First-principles data

- ZnCd3Te4 [P-43m]: hybrid DFT (HSE06) calculated lowest direct bandgap 1.524 eV